DFT results

With PBEsol on r2SCAN+rVV10 geometries, we obtain for a free-standing (100) film of 7 cation layers cut from rock salt (Fm-3m) MgO (3×3 cell, bare, doped with 1 Sr for Mg per 79 Å² cell, dopants in the outermost cation layer) (remark: the same calculation in r2SCAN+rVV10 missed its lab check) an E_seg relative to the middle of the film (negative means favorable) of -2.424 eV per Sr.

Calculations on a free-standing (001) film of 6 cation layers cut from monoclinic (P21/c) Hf0.5Zr0.5O2 (Hf and Zr in alternate planes, 2×1 cell, bare, doped with 1 Sr for Hf and 1 O vacancy per 53 Å² cell, dopants in the outermost cation layer at the face with the lower vacuum level before doping) with one-shot HSE06 on r2SCAN+rVV10 orbitals and geometries (remark: the same calculation in r2SCAN+rVV10 missed its lab check; includes a lasting rearrangement of the host) yield an E_seg relative to the middle of the film (negative means favorable) of -2.473 eV per Sr.